DFT results

TiNb2 (I4/mmm) | HSE (remark: doubtful: it includes the strain energy of another functional's geometry) | ΔE_f 0.09 eV atom⁻¹
AuAg4Al (100) surface (Cmmm, #65), thickness t = 7.8 Å | HSE03 | E_vac − E_F 4.33 eV
KInSbH (R3m, #160), neutral V_Sb center, supercell size: 52 atoms, reference: pure elements | r²SCAN | energy of formation 2.47 eV
La3Cu (P4/mmm, #123) | r²SCAN | V/N 30.5 Å³ per atom
AgPdAu2Sn16 (P2, #3) | r²SCAN | DOS within ~0.4 eV of E_F 0.389 states/eV per atom | alloy formation enthalpy from the P2/c parent compounds PdAuSn8 and AgAuSn8 0.758 meV/atom
In6PAs5 (Cm) | r²SCAN | V/N 28.0 Å³ per atom
Ca3PdAl3Ge2 (10-10) surface (P-62m, #189), thickness t = 12.0 Å | GGA-PBEsol | surface energy per unit area 1.13 J m-2
Mn2ZnC (R3m, #160) | r²SCAN (remark: doubtful) | V/N 11.3 Å³ per atom
Au7Ag5 (C2/m), neutral Ag vacancy (next to 2 Ag and 10 Au), 36-atom cell, Au-rich | r²SCAN | energy of formation 0.55 eV
ReFeP (010) surface (Pnma, #62), thickness t = 5.6 Å | DFT-LDA | DOS within ~0.2 eV of E_F 1.020 states/eV per atom | spin polarization near the Fermi level -10.80 % | highest spin magnetic moment among all atomic sites 1.322 Bohr magnetons
InGaSeTe (P3m1), sheet, 1 layer | HISS | calculated bandgap energy 1.47 eV
AuAl (P-31m, #162), Cd_Al center, site fraction 1/18 | GGA-PBEsol | substitution energy E_sub 0.86 eV